Calculated properties

SiCO4 (0 1 0) surface (space group Cc, monoclinic), 7.8 Å slab
functional: PBE+D3
CBM depth below vacuum: 2.9 eV

BiSb3O2S4, nanosheet
functional: SCAN
remark: doubtful
VBM depth below vacuum: 5.7 eV